hexagonal GdRh<sub>2</sub>Al<sub>3</sub> (P6/mmm)
functional: r2SCAN
shear modulus μ: 68.4 GPa
Young's modulus of elasticity: 175 GPa

monoclinic HoAu<sub>3</sub> (C2/m)
functional: PBE
shear modulus μ: 27.8 GPa
Young's modulus of elasticity: 77 GPa

CsHg4P3 (P4/mmm)
functional: r²SCAN+rVV10
shear modulus μ: 9 GPa
Young's modulus of elasticity: 25 GPa

ReFeB (Pnma)
functional: r2SCAN
shear modulus μ: 135.6 GPa
Young's modulus of elasticity: 352 GPa

hexagonal CrN (chromium mononitride) (P-6m2)
functional: PBE
shear modulus μ: 230 GPa
Young's modulus of elasticity: 569 GPa
experimental value: CrN (B1-NaCl, Fm-3m): Young's modulus = 400 GPa

EuPtBi (P63mc)
functional: r2SCAN
shear modulus μ: 21 GPa
Young's modulus of elasticity: 57 GPa

Na2CdCl4 (Imma)
functional: r2SCAN
shear modulus μ: 6 GPa
Young's modulus of elasticity: 17 GPa

WReB (C2/m)
functional: r2SCAN
shear modulus μ: 204.8 GPa
Young's modulus of elasticity: 519 GPa

orthorhombic CrNiSi (Imma)
functional: r2SCAN
shear modulus μ: 124 GPa
Young's modulus of elasticity: 299 GPa

orthorhombic LuReB<sub>4</sub> (Cmmm)
functional: r2SCAN
shear modulus μ: 200.5 GPa
Young's modulus of elasticity: 473 GPa

monoclinic ReOCl<sub>3</sub> (rhenium oxide trichloride) (C2/m)
functional: r²SCAN+rVV10
shear modulus μ: 23 GPa
Young's modulus of elasticity: 56 GPa

monoclinic Pa<sub>2</sub>VS<sub>5</sub> (C2/c)
functional: r2SCAN
shear modulus μ: 44.6 GPa
Young's modulus of elasticity: 114 GPa

trigonal Eu<sub>2</sub>CuZnSn<sub>2</sub> (P3m1)
functional: r²SCAN+rVV10
shear modulus μ: 34 GPa
Young's modulus of elasticity: 84 GPa

trigonal KYTi<sub>2</sub>Te<sub>6</sub> (P-31m)
functional: r²SCAN+rVV10
shear modulus μ: 11 GPa
Young's modulus of elasticity: 28 GPa

SrAg4Sb2 (R-3m)
functional: r2SCAN
shear modulus μ: 13 GPa
Young's modulus of elasticity: 36 GPa

Tl2HfCl6 (Fm-3m)
functional: r²SCAN+rVV10
shear modulus μ: 11 GPa
Young's modulus of elasticity: 28 GPa

tetragonal Tl<sub>2</sub>HgGeTe<sub>4</sub> (I-42m)
functional: r²SCAN+rVV10
shear modulus μ: 13 GPa
Young's modulus of elasticity: 33 GPa

tetragonal VO(PO<sub>4</sub>) (vanadium oxyphosphate) (P4/n)
functional: r²SCAN+rVV10
shear modulus μ: 49 GPa
Young's modulus of elasticity: 111 GPa

orthorhombic VMo<sub>2</sub>C<sub>2</sub> (Pbcn)
functional: r2SCAN
shear modulus μ: 158 GPa
Young's modulus of elasticity: 400 GPa

LuTiBi (I4/mmm)
functional: r2SCAN
shear modulus μ: 37 GPa
Young's modulus of elasticity: 94 GPa

CsCl-type LuPd
functional: r2SCAN
shear modulus μ: 39 GPa
Young's modulus of elasticity: 106 GPa

LuYMgCd (F-43m)
functional: r2SCAN
shear modulus μ: 30 GPa
Young's modulus of elasticity: 76 GPa

monoclinic Te<sub>4</sub>O<sub>11</sub>F<sub>2</sub> (C2)
functional: r2SCAN
shear modulus μ: 91 GPa
Young's modulus of elasticity: 217 GPa

YbNiC2 (Cc), no spin
functional: r2SCAN
shear modulus μ: 81 GPa
Young's modulus of elasticity: 205 GPa

B2 ZrCu
functional: r2SCAN
shear modulus μ: 40 GPa
Young's modulus of elasticity: 109 GPa
experimental value: ZrCu (amorphous): shear modulus = 31.3 GPa, Young's modulus = 83.5 GPa

Mn2NiCu (Fm-3m)
functional: r2SCAN
shear modulus μ: 53 GPa
Young's modulus of elasticity: 140 GPa

tetragonal CsAuC<sub>2</sub> (P4/mmm)
functional: r²SCAN+rVV10
shear modulus μ: 16 GPa
Young's modulus of elasticity: 41 GPa

orthorhombic Hf<sub>2</sub>Ga<sub>3</sub> (Fdd2)
functional: PBE
shear modulus μ: 64 GPa
Young's modulus of elasticity: 163 GPa

hexagonal GdNi<sub>4</sub>B (P6/mmm)
functional: r2SCAN
shear modulus μ: 82 GPa
Young's modulus of elasticity: 212 GPa

orthorhombic ScRhGe (Pnma)
functional: r2SCAN
shear modulus μ: 66.5 GPa
Young's modulus of elasticity: 173 GPa

monoclinic AlB<sub>2</sub>AsO<sub>6</sub> (C2)
functional: r2SCAN
shear modulus μ: 23 GPa
Young's modulus of elasticity: 57 GPa

tetragonal Li<sub>2</sub>ZnSiO<sub>4</sub> (lithium zinc orthosilicate) (P-42m)
functional: r2SCAN
shear modulus μ: 55 GPa
Young's modulus of elasticity: 141 GPa